r2SCAN predicts that the F dopant at the O site of amorphous In-Ga-O with cation ratio In:Ga = 1:2 (O site originally coordinated by Ga (1.84 Å) and two In (2.11 and 2.19 Å)) (remark: a learned potential made the glass; not checked against measurements; one site in one model) has a ΔE_rxn of O vacancy filling (½F2 reference, charge 0 → +1, EF = EC, negative when favored) of -4.24 eV and a ΔE_rxn of O vacancy filling (½F2 reference, charge +2 → +1, EF = EC, negative when favored) of -5.30 eV.

HSE06 + one-dimensional multiphonon theory gives an Ir(Ge) center in diamond-cubic Ge (total magnetization (μB): 0 for q = +1, 1 for q = 0) (remark: the carrier changes its orbital on the way; other routes probably dominate; such values missed their lab check badly, and real capture can be far faster) a direct multiphonon hole capture cross-section at room temperature, charge state 0 of 5.3e-16 cm², a direct multiphonon hole capture cross-section at 150 K, charge state 0 of 3.2e-17 cm², a direct multiphonon hole capture cross-section at 450 K, charge state 0 of 1.6e-15 cm², a hole capture coefficient Cp at room temperature by direct multiphonon capture, initial charge state 0 of 1e-08 cm³/s and a local Arrhenius activation energy of the cross-section for capturing a hole at charge 0, near 300 K of 0.09 eV.

r2SCAN gives a Si vacancy with added 2 H near the interface of SiO2 on 4H-SiC(11-20) (2.3 Å into the 4H-SiC from interface 1) (remark: one site in one model; this method missed its lab check) a length of the C-H bond, charge -1 of 1.091 Å, a ν̃_harm(C-H), charge state -1 of 3071 cm^-1, an anharmonic C–H stretching frequency, charge state -1 of 2940 cm^-1, a C-D stretch frequency in the harmonic approximation, charge state -1 of 2254 cm^-1 and an anharmonic fundamental C–²H stretch wavenumber, charge state -1 of 2184 cm^-1.

transition-state theory on rev-vdW-DF2//r2SCAN+rVV10 gives the reaction [C4H9O3P]H* + HfCl4 → [C4H9O3P]HfCl3* + HCl at a full inhibitor layer of butylphosphonic acid (bound by BuPO3H2 + OH* → PC4H10O3* + H2O; 5.4 per nm²), less one molecule per cell, on amorphous Al2O3 surface with an OH density of 7.2 nm⁻² (lateral cell area 1.11 nm², under 10 Pa of gas) (remark: not checked against measurements; a chelated product may be lower; one patch of a glass that a learned potential made; the reference layer relaxed to a lower form; the slab has a lower form; with estimated vibrations) a common logarithm of the net per-site reaction rate in s⁻¹ at 150 °C, competition from other reactions ignored of 0.6, a common logarithm of the net per-site reaction rate in s⁻¹ at 250 °C, competition from other reactions ignored of 0.3 and a common logarithm of the net per-site reaction rate in s⁻¹ at 350 °C, competition from other reactions ignored of 0.2.

ωB97M-V//ωB97X-D3(BJ) predicts that the gas-phase reaction Al(CH3CH(CH3)O)(CH3)2 + Si(OH)3(Si(OH)3) → Al(Si(OH)3)(CH3)2 + Si(OH)3(OCH(CH3)2) (second reactant: a molecular model of an oxygen vacancy, which is an Si-Si bond; surface modeled: silica) (remark: not checked against measurements; the pair has a much lower bound form, so the molecule may stay on the site instead) has a 298 K reaction enthalpy of 22.6 kJ/mol, a ΔGr at 1 bar and 100 °C of 17.5 kJ/mol, a ΔGr at 1 bar and 200 °C of 16.2 kJ/mol, a ΔGr at 1 bar and 300 °C of 14.9 kJ/mol and a ΔGr at 1 bar and 400 °C of 13.7 kJ/mol.

r2SCAN predicts that Mg segregated at the Σ5 (310)[001] symmetric tilt grain boundary in bcc Mo (1 solute atom per 0.78 nm²) (remark: this method missed its lab check) has an impurity segregation energy from substitutional solution in bulk molybdenum, energetically most favourable site (negative if bound) of -0.23 eV.

rev-vdW-DF2 predicts that adsorbed NO on the Al/Ni-terminated (110) surface of NiAl (lateral cell area: 0.94 nm²) (remark: not checked against measurements) has an integral adsorption energy per adsorbate at 17.0 nm⁻² (negative if bound) of -1.19 eV.

r2SCAN with semicore states predicts that an O atom (bonded to 1 In and 3 Ga at 1.86 to 2.61 Å) in amorphous In-Ga-Zn-O (In:Ga:Zn = 2:2:1) (pristine, quenched model 6) (remark: such values missed their lab check; a learned potential made the glass) has a nuclear quadrupole coupling constant C_Q of ¹⁷O of 4.58 MHz.